Calculated properties

Task: estimate the PBEsol ΔSCF on r2SCAN+rVV10 geometries result for an N atom (in a molecule with no bond to the surface; bonded to C and Mo; one of 2 alike) of intact adsorbed Mo(NtBu)2(NMe2)2 on β-Si3N4(0001) with 6.0 NH2 and 6.0 NH per nm² (coverage 0.67 per nm²) (remark: not checked against measurements).
Answer: core-level N 1s binding-energy shift (relative to N bonded to C and Mo in gaseous Mo(NtBu)2(NMe2)2) -0.59 eV